First-principles data

Ni2GeSb in P-6m2
functional: DFT (r2SCAN)
formation energy: -0.2 eV/atom

TiSnTaSe6 in P3m1, +2% biaxial strain in the (10-10) plane
functional: rVV10
remark: without LO-TO splitting
highest zone-center phonon frequency: 262 cm-1